Calculated properties

r²SCAN gives the Ti-N pair (Ti on Al's site and interstitial N) in RuAl [Pm-3m] (CsCl type structure, 108-site supercell, 3.41 Å apart, sharing 2 host neighbours, N beside 2 Al and 4 Ru) a shortest N-Al distance of 1.82 Å.